Computed values

The 36 Zn atoms in amorphous In-Zn mixed oxide with a molar In-to-Zn ratio of 1:1 (defect-free, melt-quenched sample 6) was studied in r²SCAN with semicore states (remark: such values missed their lab check; a learned potential made the glass), where its mean size of the quadrupole coupling C_Q of ⁶⁷Zn (over all) equals 23.0 MHz, its mean size of the quadrupole coupling C_Q of ⁶⁷Zn (over the 30 bonded to 4 O) equals 24.0 MHz and its mean size of the quadrupole coupling C_Q of ⁶⁷Zn (over the 5 bonded to 5 O) equals 20.0 MHz.

Within LAK on r²SCAN geometries, the amorphous phase of In-Ga-Zn-O with 2:1:3 cation stoichiometry (pristine structure) (remark: such values missed their lab check; a learned potential made the glass) is found to have a mean size of the quadrupole coupling C_Q of ⁶⁷Zn (highest of 7 quenched samples) of 23.5 MHz, a scatter (1σ) of the mean size of the quadrupole coupling C_Q of ⁶⁷Zn (over 7 quenched samples) of 1.6 MHz, a mean size of the quadrupole coupling C_Q of ⁷¹Ga (mean over 7 quenched samples) of 15.1 MHz, a mean size of the quadrupole coupling C_Q of ⁷¹Ga (lowest of 7 quenched samples) of 13.6 MHz, a mean size of the quadrupole coupling C_Q of ⁷¹Ga (highest of 7 quenched samples) of 16.8 MHz and a scatter (1σ) of the mean size of the quadrupole coupling C_Q of ⁷¹Ga (over 7 quenched samples) of 1.1 MHz.

The 36 Zn atoms in amorphous Ga-Zn oxide (Ga:Zn = 1:1) (defect-free, quenched sample 4) was studied in LAK on r²SCAN geometries (remark: such values missed their lab check; a learned potential made the glass), where its mean size of the quadrupole coupling C_Q of ⁶⁷Zn (over all) equals 21.7 MHz, its mean size of the quadrupole coupling C_Q of ⁶⁷Zn (over the 27 bonded to 4 O) equals 22.2 MHz and its mean size of the quadrupole coupling C_Q of ⁶⁷Zn (over the 8 bonded to 5 O) equals 20.7 MHz.

The 12 Zn atoms in amorphous phase of In-Ga-Zn-O with 1:4:1 cation stoichiometry (defect-free, melt-quenched sample 7) was studied in r²SCAN with semicore states (remark: such values missed their lab check; a learned potential made the glass), where its mean size of the quadrupole coupling C_Q of ⁶⁷Zn (over all) equals 24.4 MHz, its mean size of the quadrupole coupling C_Q of ⁶⁷Zn (over the 7 bonded to 4 O) equals 29.0 MHz and its mean size of the quadrupole coupling C_Q of ⁶⁷Zn (over the 5 bonded to 5 O) equals 18.0 MHz.

amorphous Ga-Zn mixed oxide with a molar Ga-to-Zn ratio of 1:2 (pristine structure) was studied in HSE06 on r²SCAN geometries (remark: such values missed their lab check; a learned potential made the glass), where its mean size of the quadrupole coupling C_Q of ⁶⁷Zn (highest of 7 quenched samples) equals 26.4 MHz, its scatter (1σ) of the mean size of the quadrupole coupling C_Q of ⁶⁷Zn (over 7 quenched samples) equals 2.0 MHz, its mean size of the quadrupole coupling C_Q of ⁷¹Ga (mean over 7 quenched samples) equals 15.8 MHz, its mean size of the quadrupole coupling C_Q of ⁷¹Ga (lowest of 7 quenched samples) equals 14.6 MHz, its mean size of the quadrupole coupling C_Q of ⁷¹Ga (highest of 7 quenched samples) equals 17.5 MHz and its scatter (1σ) of the mean size of the quadrupole coupling C_Q of ⁷¹Ga (over 7 quenched samples) equals 1.0 MHz.

amorphous In-Zn mixed oxide with a molar In-to-Zn ratio of 1:3 (pristine structure) was studied in LAK on r²SCAN geometries (remark: such values missed their lab check; a learned potential made the glass), where its mean size of the quadrupole coupling C_Q of ⁶⁷Zn (highest of 7 quenched samples) equals 21.8 MHz and its scatter (1σ) of the mean size of the quadrupole coupling C_Q of ⁶⁷Zn (over 7 quenched samples) equals 0.9 MHz.

The 12 Zn atoms in amorphous phase of In-Ga-Zn-O with 2:3:1 cation stoichiometry (defect-free, melt-quenched sample 7) was studied in r²SCAN with semicore states (remark: such values missed their lab check; a learned potential made the glass), where its mean size of the quadrupole coupling C_Q of ⁶⁷Zn (over all) equals 19.9 MHz, its mean size of the quadrupole coupling C_Q of ⁶⁷Zn (over the 7 bonded to 4 O) equals 18.8 MHz and its mean size of the quadrupole coupling C_Q of ⁶⁷Zn (over the 5 bonded to 5 O) equals 21.5 MHz.